Formula	Case	Functional	Workfunction [eV]
FeTe (ferrous telluride)	sheet	LDA	4.44